{"formula": "CaNiSiH", "sg": "P4/nmm, No. 129", "xc": "r2SCAN+rVV10", "magnetic moment per atom [Bohr magnetons per atom]": 0.0}
{"formula": "byströmite (MgSb2O6)", "xc": "DFT (r2SCAN)", "magnetic moment per atom [Bohr magnetons per atom]": 0.0}
{"formula": "KZr3Se4", "sg": "P-6m2, No. 187", "xc": "DFT (r2SCAN)", "magnetic moment per atom [Bohr magnetons per atom]": 0.1}
{"formula": "rhombohedral MoB2", "xc": "r2SCAN+rVV10", "magnetic moment per atom [Bohr magnetons per atom]": 0.0}
{"formula": "Th2Ni", "sg": "I4/mcm, No. 140", "xc": "DFT-PBE", "magnetic moment per atom [Bohr magnetons per atom]": 0.0}
{"formula": "BeUO4", "sg": "Cmcm, No. 63", "xc": "r2SCAN+rVV10", "magnetic moment per atom [Bohr magnetons per atom]": 0.0}
{"formula": "LuBe2B2C", "sg": "I4/mmm, No. 139", "xc": "DFT (r2SCAN)", "magnetic moment per atom [Bohr magnetons per atom]": 0.0}
{"formula": "ZrCo2Si2", "sg": "I4/mmm, No. 139", "xc": "DFT (r2SCAN)", "magnetic moment per atom [Bohr magnetons per atom]": 0.0}
{"formula": "CsBrF", "sg": "I4/mmm", "xc": "DFT (r2SCAN)", "magnetic moment per atom [Bohr magnetons per atom]": 0.0}
{"formula": "Pb3BrF5", "sg": "R3m", "xc": "DFT (r2SCAN)", "magnetic moment per atom [Bohr magnetons per atom]": 0.0}
{"formula": "NiOsIr2", "sg": "I-4m2, No. 119", "xc": "DFT (r2SCAN)", "magnetic moment per atom [Bohr magnetons per atom]": 0.2}
{"formula": "AgXeI", "sg": "P4/nmm, No. 129", "xc": "r2SCAN+D4", "magnetic moment per atom [Bohr magnetons per atom]": 0.0}
{"formula": "Nd2MgTiO6", "sg": "P21/m, No. 11", "xc": "DFT (r2SCAN)", "remark": "4f moments left out", "magnetic moment per atom [Bohr magnetons per atom]": 0.0}
{"formula": "Ru4Ga2Al2Si", "sg": "I4/mmm", "xc": "DFT (r2SCAN)", "magnetic moment per atom [Bohr magnetons per atom]": 0.0}
{"formula": "Li2PdSb", "sg": "Fm-3m", "xc": "DFT (r2SCAN)", "magnetic moment per atom [Bohr magnetons per atom]": 0.0}
{"formula": "UV2Si2C", "sg": "P4/mmm", "xc": "DFT (r2SCAN)", "magnetic moment per atom [Bohr magnetons per atom]": 0.0}
{"formula": "NiO2", "sg": "P42/mnm, No. 136", "xc": "DFT (r2SCAN)", "magnetic moment per atom [Bohr magnetons per atom]": 0.1}
{"formula": "ThNi", "sg": "Cmcm", "xc": "DFT-PBE", "magnetic moment per atom [Bohr magnetons per atom]": 0.0}
{"formula": "Mg2NiSi", "sg": "P63/mmc", "xc": "DFT (r2SCAN)", "magnetic moment per atom [Bohr magnetons per atom]": 0.0}
{"formula": "KNO2", "sg": "P21/c", "xc": "DFT (r2SCAN)", "magnetic moment per atom [Bohr magnetons per atom]": 0.0}
{"formula": "BaSrFe2O6", "sg": "P4/mmm, No. 123", "xc": "DFT (r2SCAN)", "remark": "the magnetic order is undecided", "magnetic moment per atom [Bohr magnetons per atom]": 0.8}
{"formula": "Ta2Sn2C", "sg": "P-3m1", "xc": "DFT-PBEsol", "magnetic moment per atom [Bohr magnetons per atom]": 0.0}
{"formula": "SrMo2N3", "sg": "R3m, No. 160", "xc": "r2SCAN+rVV10", "magnetic moment per atom [Bohr magnetons per atom]": 0.0}
{"formula": "Pa3SnB", "sg": "Pm-3m, No. 221", "xc": "r2SCAN+rVV10", "remark": "the magnetic order is undecided", "magnetic moment per atom [Bohr magnetons per atom]": 0.1}